DFT results

- Ti4NbGe3 (I4/mcm): GGA-PBEsol bulk modulus B 151 GPa